Computed values

[DFT-r2SCAN] RbCdP (P6̄m2): lowest zone-centre optic mode frequency (negative when imaginary) = 70.64 1/cm